HSE06-D3(BJ)//r2SCAN+rVV10 with a ωB97M-V cluster correction predicts that the etch step (*O)SiF3 + HF(g) + H2O(g) → *OH + H2O(g) + SiF4(g) (HF breaking the last Si-O back bond, with H2O as the proton's relay; once the site has reacted with 2 HF) on α-cristobalite SiO2(101) with 4.9 F per nm² (1.63 nm² cell) (remark: not checked against measurements) has a total adsorption energy of the two co-adsorbed reactants (negative for exothermic adsorption) of -0.98 eV, a ΣE(isolated products) − ΣE(isolated reactants) of -0.12 eV, an adsorbed product complex energy with respect to the isolated reactants of -0.99 eV and a total desorption energy of the two gaseous products of 0.88 eV.

HSE06 on r2SCAN geometries gives an O atom (bonded to 1 In and 3 Zn; to 2 In and 2 Zn without the defect; 3.96 Å from the defect) at an O vacancy holding two H (charge 0; as two H on metals; the missing O was bonded to 2 In and 1 Ga; nearest metals Ga at 1.8 Å, In at 2.1 Å, Zn at 3.0 Å, In at 3.2 Å and Zn at 3.4 Å) in amorphous In-Ga-Zn oxide (In:Ga:Zn = 5:1:6) (remark: such values missed their lab check; a learned potential made the glass; includes a lasting rearrangement of the glass) an oxygen-17 quadrupolar coupling C_Q of 1.71 MHz.

r2SCAN with a full core hole predicts that an O atom (neighbours Ga at 1.82 Å (which has 4 O), In at 2.10 Å (5 O), In at 2.13 Å (6 O)) in InGaZnO<sub>4</sub> in a low-density amorphous state at 4.75 g/cm³ (no defects, quench #2, broadening = 1 eV, energy calibrated to expt. ZnO peak) (remark: such values missed their lab check; a learned potential made the glass) has a photon energy at which the O K-edge absorption cross section first reaches 0.25 Mb of 531.91 eV, an O K-edge XAS centroid (528–548 eV) of 538.67 eV, an oxygen K-edge absorption peak energy (1st of 3 peaks) of 535.7 eV, an energy position of oxygen K-edge XANES peak 2 of 3 of 538.0 eV and an E<sub>peak</sub> (O K-edge absorption, peak 3 of 3) of 546.0 eV.

r2SCAN+rVV10 gives the band of the symmetric N-H stretch of weakly hydrogen-bonded NH2 bonded to Hf and Si (one mode per cell) at the reacting site before the step N-HfCl3* + NH3 → N-HfCl2(NH2)* + HCl (earlier: HfCl4 binds at N-H and loses Cl as HCl) on β-Si3N4(0001) with 6.0 NH2 and 6.0 NH per nm² (1.5 nm² cell) (remark: such values missed their lab check in r2SCAN+rVV10) a harmonic frequency ω of 3458 cm⁻¹ and a ν̃_harm with H replaced by ²H of 2501 cm⁻¹.

HSE06 (relaxed in HSE06) predicts that O-vacancy defect in a-In-Ga-Zn-O of metal composition In:Ga:Zn = 4:1:1 (atomic) (174-atom supercell, sample 4) (remark: a learned potential made the glass; not checked against measurements; the RPA puts such levels lower in energy; corrected for the glass's own relaxation) has a depth of the thermodynamic transition level ε(+2/0) below the CBM, using the most stable site for each charge of -0.75 eV.

PBE0-D3(BJ)//ωB97X-D3(BJ) gives the gas-phase dissociative electron attachment e⁻ + SiCl4(NHMe2) → SiCl3(NHMe2)⁻ (as loosely held pieces) + Cl (remark: not checked against measurements) a thermochemical onset at 0 K of 1.55 eV.

r2SCAN on HSE06 geometries gives a Sc<sub>i</sub> center in c-silicon (charge +2, spin 1/2, about C3v symmetry, nucleus: Si with 4 Si at 2.34 to 2.48 Å and 1 Sc at 2.83 Å, 2.83 Å from the atom with the most spin, mean of 3 alike) (remark: the isotropic part lacks core polarization) a ²⁹Si isotropic hf coupling (A<sub>xx</sub> + A<sub>yy</sub> + A<sub>zz</sub>)/3 of -8.77 MHz and an anisotropic ²⁹Si hyperfine constant b (A∥ = a + 2b) of -8.10 MHz.

rev-vdW-DF2 predicts that the band of the skeletal bend at Hf bonded to seven O (mixed with the skeletal bend at Mo bonded to Cl and four O; 3 modes per cell) at the reacting site after the step O-H* + MoO2Cl2 → O-MoO2Cl* + HCl on hydroxylated m-HfO<sub>2</sub>(-111) surface (OH coverage: 2.3 nm⁻² terminal, 2.3 nm⁻² bridging) (supercell cross-section 1.3 nm²) (remark: not checked against measurements; the product may have lower forms; less sure, as it couples to atoms that were held) has an out-of-plane IR intensity per cell of 35 km/mol.

GGA-PBEsol predicts that F at the Ir(111)/3C-SiC(111) coincidence interface with Si-terminated SiC (Γ = 1/0.77 atoms/nm², 4:3 interface supercell, twisted by 30°, SiC lattice strained 1.9% and 1.9%) (remark: not checked against measurements; an idealized interface, with no sites tried inside the SiC) has a minimum segregation energy over all sites, relative to a substitutional site in bulk Ir (negative if bound) of -2.39 eV.

r2SCAN+rVV10 predicts that atomic O adsorbed on hydroxylated rutile SnO2(110), with 4.7 terminal OH and 4.7 bridging OH per nm² (0.78/nm² coverage) (remark: at best metastable, as a reacted form is lower in r2SCAN+rVV10; a bond of the surface opens) has a distortion energy of the surface on adsorption of 2.24 eV, an adsorbate-surface interaction energy relative to the deformed fragments of -3.65 eV, a non-local van der Waals contribution to the adsorption energy of -0.10 eV, an adsorption-induced change in zero-point energy of 0.08 eV and a top harmonic vibrational wavenumber of the adsorbate of 959 cm⁻¹.

ωB97M-V//ωB97X-D3(BJ) predicts that the gas-phase dissociative ionization e⁻ + Sn(NHMe)(NEtMe) → Sn(NHMe) + NEtMe⁺ (rearranged) + 2 e⁻ (remark: not checked against measurements) has a thermochemical onset at 0 K of 7.79 eV.

r2SCAN meta-GGA predicts that Si (Fd-3m) substitutionally doped with 1.5×10²¹ cm⁻³ Tl (3.12 at.%) (periodically repeated neutral dopants, lattice constants fixed at the undoped r2SCAN values) (remark: the same calculation in HSE06 missed its lab check) has a relative SOC shift of the hole optical mass in the pristine crystal under equivalent rigid-band hole doping of 1 %.

harmonic transition-state theory on optB88-vdW//rev-vdW-DF2 gives the reaction Ir(EtCp)(chd)* + O* → Ir(cyclo[C(CHCH3)CHCHCHCH])(chd)* + OH* on Ir(211) (chd: 1,3-cyclohexadiene) (remark: the same calculation in rev-vdW-DF2 missed its lab check on barriers) a log10 k<sub>fwd</sub> (s⁻¹ per site, unit coverages) at 200 °C of -7.1, a log10 k<sub>fwd</sub> (s⁻¹ per site, unit coverages) at 300 °C of -3.6, a log10 k<sub>fwd</sub> (s⁻¹ per site, unit coverages) at 400 °C of -1.2 and a log10 k<sub>b</sub> (s⁻¹ per site, unit coverages) at 300 °C of -12.3.

ωB97M-V/SMD//B3LYP-D4 gives the intermediate in the aqueous oxidation of the Si-H bond of Si(OSiH3)(SiH3)(OH)-H (a cluster model of silicon with oxygen) by peracetic acid (3 further explicit waters, etchant at 1 mol/L, multistep oxidation; at this point: adduct) a Si-H WBO (bond to leaving group) of 0.84, an IAO-derived charge of the silicon center of 1.25 e and a leaving H atom charge (IAO) of -0.23 e.

ωB97X-D3(BJ) gives gaseous GeCl4(NH3)⁻ (doublet, in loosely held pieces, anion of: amminetetrachlorogermanium) a charge on the Ge atom from Hirshfeld population analysis (HPA) of 0.24 e, a lowest net atomic charge on Cl from Hirshfeld population analysis of -0.34 e, a maximum Hirshfeld atomic charge q<sub>max</sub>(Cl) of -0.26 e, a net Hirshfeld spin population at the Ge site of 0.38, a minimum Cl atomic spin population (Hirshfeld) of 0.08 and a maximum Hirshfeld spin population on a single Cl atom of 0.23.

HSE06 hybrid DFT gives vanadium replacing titanium in anatase titanium dioxide [I4<sub>1</sub>/amd] (lowest formation energy configuration for each q) (remark: an unsure charge correction; not checked against measurements) a formation energy relative to the unstrained crystal at +1.5% hydrostatic volume strain, charge +1, Fermi energy at the valence band edge of 24 meV, an E<sub>form</sub>(ε<sub>biax</sub> = +2%) − E<sub>form</sub>(ε<sub>biax</sub> = 0), (001) plane, q = +1, E<sub>F</sub> = E<sub>V</sub> of -16 meV and a ΔE<sub>form</sub> (+1% strain, uniaxial stress ∥ [100], q = +1, E<sub>F</sub> at VBM, most stable orientation) of -9 meV.

scalar-relativistic LDA gives an isolated pair of neutral Ne and Rh atoms (lowest electronic state found, head-on collision, by centre-of-mass energy) (remark: not checked against measurements) a distance of closest approach r<sub>0</sub> at E = 1 eV of 1.810 Å, a distance of closest approach r<sub>0</sub> at E = 3 eV of 1.624 Å, a distance of closest approach r<sub>0</sub> at E = 10 eV of 1.397 Å, a distance of closest approach r<sub>0</sub> at E = 30 eV of 1.174 Å, a distance of closest approach r<sub>0</sub> at E = 100 eV of 0.915 Å and a distance of closest approach r<sub>0</sub> at E = 300 eV of 0.686 Å.

rev-vdW-DF2 predicts that the CH<sub>2</sub>CHCHCHO + O → CH<sub>2</sub>CHCHCO + OH reaction with all species adsorbed on Rh(111) (remark: this method missed its lab check) has a reaction barrier referenced to the separately adsorbed reactants of 1.31 eV.

ωB97X-D3(BJ) gives the transition state of the gas-phase ligand exchange Ni(CH2CHCH2)Cp + AlH(CH3)2 → NiHCp + Al(CH2CHCH2)(CH3)2 (step 1 of 2 on the singlet surface) (remark: spin-contaminated) an Al–C distance (bond formed in the reaction) of 2.43 Å and a Mayer bond order of the Al–C bond formed in the reaction of 0.31.

ωB97X-D3(BJ) gives the transition state of the gas-phase addition MoOF4 + BCl3 → Mo(BCl2O)ClF4 (singlet path, step 2 of 2) an unsigned imaginary frequency ν<sub>i</sub> of 246 cm⁻¹ and a Hirshfeld charge of the first reactant fragment of 0.06 e.

RPBE//rev-vdW-DF2 predicts that H2 adsorbed on Ru(0001) precovered with 1.9 acac per nm² (1.59 nm² cell, acac: acetylacetonate) (remark: the same calculation in rev-vdW-DF2 missed its lab check on clean surfaces; an adsorbed state may be short-lived) has an adsorbate binding energy (negative = attractive) of -0.17 eV.

HSE06 on r2SCAN geometries predicts that ZnO (P63mc) with Hf on 2.08% of the Zn sites (8.8×10²⁰ cm⁻³) (periodic array of neutral dopants, at the undoped r2SCAN lattice, no spin-orbit coupling) (remark: not checked against measurements) has a number of free electrons donated by each dopant atom of 2 and a calculated band gap of the pristine host of 2.513 eV.

CCSD(T) with measured sublimation enthalpies and rev-vdW-DF2's formation energy of the solid predicts that the reaction 2 Ru(C6H6)(chd)(g) + 6 SiH3Cl(g) → Ru2Si3(s) + 2 C6H6(g) + 3 SiCl2(g) + 6 C2H2(g) + 11 H2(g) (chd: 1,3-cyclohexadiene) has a change in enthalpy on reaction, ΔH, at 298 K of 11.40 eV.

ωB97M-V/SMD//B3LYP-D4 predicts that the third transition state in the aqueous cleavage of the Si-N bond of Si(OH)3-NHSiH3 (a cluster model of silicon nitride) by F⁻ with NH4⁺ (3 further explicit waters, etchant at 1 mol/L, its parts already together, associative path; at this point: Si-N breaks and H transfer) has a Si-N WBO (bond to leaving group) of 0.09, an IAO-derived charge of the silicon center of 1.96 e and a leaving N atom charge (IAO) of -1.00 e.

r2SCAN meta-GGA predicts that Be_Cu at the ISF on the (111) plane in copper [Fm-3m] (remark: not checked against measurements) has a ΔE<sub>seg</sub> (site adjacent to the fault plane, nearest position, negative = segregation favored) of -0.033 eV.

ωB97X-D3(BJ) predicts that the transition state of the gas-phase silylation Al(C2H5)3 + Si2H6 → Al(C2H5)2(SiH3) + SiH3CH2CH3 (singlet path) has a length of the forming Si–C bond of 2.20 Å and a Mayer bond index for the forming Si-C bond of 0.55.

r2SCAN meta-GGA gives molybdenum [Im-3m] (under [111] uniaxial tensile stress) (remark: past the first instability in r2SCAN) a frequency of the softest non-translational phonon mode in a small supercell under 22.5% tensile strain (negative values denote imaginary modes) of -0.60 THz.

transition-state theory on rev-vdW-DF2//r2SCAN+rVV10 gives the reaction O-H* + Ru(tmm)(CO)3 → O-Ru(CO)3(tmm·H)* (Ru(tmm)(CO)3 = tricarbonyl(trimethylenemethane)ruthenium) at a full inhibitor layer of acetic acid (bound by AcOH + OH* → C2H3O2* + H2O; 5.6 per nm²), less one molecule per cell, on Cu2O(100) with 5.6 bridging OH per nm² (a model of copper's native oxide) (1.43 nm² cell, gas at 10 Pa) (remark: not checked against measurements; other bonds change too; with estimated vibrations) a log10(k/s⁻¹) from the adsorbed state at 250 °C of -6.0.

HSE06 on r2SCAN geometries (VASP) gives Al on Ga's site at the antiphase boundary on (110) in GaP [F-43m] (after sliding sideways from the ideal structure, charge 0, relative to its site in the bulk) (remark: not checked against measurements) a site energy ΔE with a coordination shell of 3 P and 1 Ga, 0.9 Å from the central plane of the planar defect of 0.305 eV, a segregation energy at a site with 4 phosphorus neighbours, 2.9 Å from the fault centre of 0.009 eV and a segregation energy at a site with 4 phosphorus neighbours, 4.9 Å from the fault centre of 0.003 eV.

r2SCAN+rVV10 predicts that Cu on In's site in free-standing monolayer InSe (remark: not checked against measurements) has a formation energy when neutral (from fcc Cu and solid In) of 1.89 eV.

r2SCAN meta-GGA predicts that wurtzite Al0.75Sc0.25N with Si on 6.25% of the cation sites and compensating vacancies on 2.08% of the cation sites ((0001) film at -3% biaxial strain, one quasi-random Al32Sc12Si3N48 cell, single domain) (remark: the same calculation in r2SCAN+rVV10 missed its lab check) has an out-of-plane d<sub>33</sub>,f of a substrate-clamped film of 4.28 pm/V.

LC-ωPBE-D3(BJ)/SMD//B3LYP-D4 gives the wet-etch step in which H<sub>2</sub>SO<sub>4</sub> in water breaks the Ti-O bond of the TiO<sub>2</sub> cluster model Ti(OH)<sub>3</sub>-OTi(OH)<sub>3</sub> (3 additional explicit water molecules, 1 M preassociated etchant, incoming ligand binds to the metal first) (remark: this method missed its lab check; a lower path may exist; the metal has fewer neighbors than in many solids, so may react far more easily than its film; the metal may hold too few waters; ωB97M-V's barriers on metals are below measured ones; forms with a further bridge, which can be much lower, were left out) a ΔG‡(25 °C, largest rise from reactants or any earlier minimum) of 39.0 kJ mol⁻¹ and a log10 of the per-bond transition state theory rate in s⁻¹ at 25 °C with 1 M preformed etchant complex of 6.0.